Calculated properties

According to rev-vdW-DF2, Bi6Se4S2Te3 (C2/m, No. 12) has a ΔHf of -0.31 eV/atom.
According to PBEsol+SOC, Ni5Si (Cmmm, No. 65) (spins alternating (100) planes) (remark: doubtful: it includes the strain energy of another functional's geometry) has a relative energy E_rel (FM-initialized state taken as zero) of 0.04 meV per Ni atom.